According to r²SCAN+rVV10, C8P2O5 (space group R32) has a D_calc of 1.91 g/cm^3, an energy above the convex hull of competing phases of 95 meV per atom, a cohesion energy of 6.45 eV/atom and a total DOS at the Fermi energy of 0.02 per eV per atom. At the r²SCAN level, rhombohedral Ta2Mo2O11 (space group R-3m, #166) shows a D_calc of 5.13 g/cm^3, an energy above the convex hull of competing phases of -4 meV per atom and a cohesion energy of 6.45 eV/atom. At the GGA-PBE level, Y2PtTe2 (space group P-3m1) shows a D_calc of 6.15 g/cm^3, an energy above the convex hull of competing phases of 307 meV per atom and a cohesion energy of 4.80 eV/atom. According to r²SCAN, trigonal CdTiTeO6 (space group P312, #149) has a D_calc of 5.75 g/cm^3 and a cohesion energy of 4.70 eV/atom.